formula  space group  case  method  remark  result
orthorhombic MoP2  Cmc2_1  -  r2SCAN+rVV10//rev-vdW-DF2  not checked against measurements  formation enthalpy (from solid Mo and black phosphorus) -0.58 eV atom⁻¹
extra calcium atom in fluorosilicate glass (SiOF) with F content of 7%  -  charge state 0, averaged over the lowest-energy site in each cell  r2SCAN  not checked against measurements; the glass is a bond-switching model  E_sol vs. bulk Ca -0.50 eV; solution energy referenced to the isolated Ca atom -2.60 eV
monoclinic HfO2  P2_1/c  N–N defect pair (N_O–N_O), charge -1, spin 1/2, on the O site with 4 Hf at a mean 2.20 Å and the O site with 4 Hf at a mean 2.20 Å, about Ci symmetry, nucleus: Hf with 5 O at 2.05 to 2.26 Å and 2 N at 2.11 to 2.25 Å, 2.11 Å from the atom with the most spin, mean of 2 alike  DD-PBE0 on HSE06 geometries  this charge is never the stable one  atomic spin population (Voronoi partitioning) 0.002 electrons
dissociation step *RhCl(CO) → *RhCl + *CO on N/Rh(111) with 6.0 N atoms per nm² already on the surface  -  A = 1.01 nm²  harmonic transition-state theory on RPBE//rev-vdW-DF2  the layer has a lower arrangement that the search missed; the barrier may be too high, as the path starts above the reactants' lowest state; the layer rearranges into a higher form than its reference, and a lower one may exist  log10 of the rate constant of the forward reaction in s⁻¹ at 200 °C 1.4; log10 of the rate constant of the forward reaction in s⁻¹ at 300 °C 3.2; log10 of the rate constant of the forward reaction in s⁻¹ at 400 °C 4.6; log10 of the reverse rate coefficient in s⁻¹ per surface site at 300 °C, for unit coverages of the reacting species 4.3
reaction of 2 Ni(CO)4(g) with 3 SiH2I2(g) to give Ni2Si(s), 2 SiHI3(g), 8 CO(g) and 2 H2(g)  -  -  ωB97M(2) with measured sublimation enthalpies and rev-vdW-DF2's formation energy of the solid  the same calculation in ωB97M-V missed its lab check  ΔH(298 K) of reaction 6.20 eV
an adlayer of atomic O on Si-terminated PtSi(011) (axes b < a < c)  -  1.58 nm² cell  rev-vdW-DF2  not checked against measurements; the surface itself rearranges  mean reaction energy per adsorbate for forming the adlayer from O2(g), at 5.1 nm⁻² -3.00 eV
gas-phase reaction SiH2Cl2 → SiHCl + HCl  -  -  transition-state theory on ωB97M(2)//PBE0-D3(BJ)  not checked against measurements  decadic logarithm of k∞ in s⁻¹ at a temperature of 200 °C -19.4; decadic logarithm of k∞ in s⁻¹ at a temperature of 300 °C -13.5; decadic logarithm of k∞ in s⁻¹ at a temperature of 400 °C -9.3
[Ti(C2O4)2(OH)2]²⁻ in aqueous solution  -  distorted octahedral, singlet, ligand bound by 4 carboxyl O; ligand, in any protonation state: oxalate  B3LYP-D4/C-PCM with no outer waters  -  harmonic wavenumber of the highest-frequency mode 3798 cm^-1
amorphous CaMgSi2O6  -  reaction Ca-O + H2O → Ca-OH + H-O of one molecule with one Ca-O bond, at one 2.24 Å bond picked for a low transition state, with the attacked Ca bonded to 5 O, and the leaving O to 1 Si, 1 Mg and 1 Ca at angles of 99° and 107° to the bond  r2SCAN on r2SCAN+rVV10 geometries  barely checked against measurements; a learned potential made the glass; other bonds change too; probably about 0.2 eV too low, to judge by coupled cluster on molecules; the search is unsure in glasses with a metal; the attacked bond doesn't fully break  TS energy (relative to the isolated molecule and bare glass) -0.32 eV; barrier to reaction from the molecule's energetically most favourable state beside the bond 0.28 eV
zinc-blende Si0.5Ge0.5  F-43m  vacancy–F defect pair (V_Si–F_i), chemically ordered alloy, total spin moment of 0 μ_B in the +1 charge state and 1 μ_B in the 0 charge state  r2SCAN  the same atoms are lower as another defect; from an extrapolated curve; such barriers missed their lab check, and real ones can be far lower  classical barrier to electron trapping by the defect in charge state +1, from configuration-coordinate curves 1.78 eV
aqueous conversion of [Hf(C2H3O2)(OH)3(H2O)3] (capped octahedral, singlet, ligand bound by 1 carboxyl O) to [Hf(C2H3O2)(OH)3(H2O)2] (octahedral, singlet, ligand bound by 1 carboxyl O)  -  balanced by liquid water; ligand, in any protonation state: acetate  ωB97M-V/SMD//B3LYP-D4 with 12 explicit outer waters and a learned potential's vibrations  not checked against measurements; unsure by about 10 kJ/mol  standard Gibbs free energy change at 25 °C 11.0 kJ mol⁻¹
isolated neutral Li–Fe diatomic system  -  different orbitals for different spins, lowest state found  scalar-relativistic r2SCAN  -  ⟨S²⟩ value at R = 0.7 Å 0.75; ⟨S²⟩ value at R = 0.8 Å 0.75; ⟨S²⟩ value at R = 0.9 Å 0.76; ⟨S²⟩ value at R = 1 Å 0.79; ⟨S²⟩ value at R = 1.1 Å 3.89; ⟨S²⟩ value at R = 1.2 Å 3.91
alpha-quartz SiO2  P3_221  Hf substituting for Si, charge state 0  r2SCAN  such values missed their lab check  initial-state O 1s core-level binding energy shift relative to the pristine crystal for an atom 3.9 Å from the defect center -0.01 eV
stack of monoclinic ZrO2(010) between TiN(001) electrodes with 5.5 more O per nm²  -  at interface 1  LAK  one small model of the interface; the same calculation in HSE06 failed its lab check on electron barriers  metal/oxide valence band offset, E_F − E_V(oxide) 2.86 eV
electron-induced heterolytic dissociation InH2(AsH3) → InH2⁻ + AsH3⁺ in the gas phase  -  -  CCSD(T)//ωB97X-D3(BJ)  not checked against measurements  reaction threshold energy from thermochemistry at 0 K 8.53 eV
amorphous In-Ga-Zn oxide (In:Ga:Zn = 2:1:2)  -  Zn atom (bonded to 4 O; 3.63 Å from the defect) at an O vacancy (charge +2; the missing O was bonded to 2 In and 1 Zn; nearest metals In at 2.3 Å, In at 2.4 Å, Zn at 2.8 Å, In at 2.8 Å and In at 3.1 Å)  LAK on r2SCAN geometries  such values missed their lab check; a learned potential made the glass; the sign means little, as η is near 1  electric quadrupole interaction constant C_Q(⁶⁷Zn) 25.8 MHz